BiMg14Zn (space group Amm2, No. 38) was studied in r²SCAN, where its C_abs/V of a small sphere in water (400–700 nm) equals 6.0 μm²/μm³ and its C_abs/V of a small sphere in water (700–1350 nm) equals 1.4 μm²/μm³.

Ag4SbS4 (space group Cmcm) was studied in r²SCAN, where its total DOS at the Fermi energy calculated with SOC equals 0.17 per eV per atom.

Within r²SCAN, Al6PdRhSr2 (space group R-3m, No. 166) is found to have an absorptive part of the interband relative permittivity at 3 eV of 14 and an absorptive part of the interband relative permittivity at 5 eV of 5.2.

Br3CaLi (space group P21/m, No. 11) was studied in HSE06, where its theoretical direct gap Eg^dir equals 5.97 eV, its theoretical band gap with SOC equals 5.84 eV and its theoretical minimum direct band gap with spin-orbit coupling equals 5.84 eV.